Simulation summary

Task: estimate the DFT-LDA result for W2MoS3Se3 (Cm).
Answer: calculated band gap 0.91 eV

Task: estimate the WC result for orthorhombic Br4 Cs3 Fr1 (No. 65).
Answer: calculated band gap 4.19 eV

Q: What does hybrid DFT (HSE06) give for tetragonal Ge2 Pt4 Zn1 (No. 123)?
A: The calculated band gap is 0.00 eV.

Task: estimate the evGW0@r2SCAN result for two-layer pseudowollastonite (calcium metasilicate).
Answer: calculated band gap 7.60 eV